DFT results

Task: estimate the r2SCAN+rVV10 result for rhombohedral TiHfN₂ in R3̄m, No. 166.
Answer: average volume per atom 10.5 Å^3/atom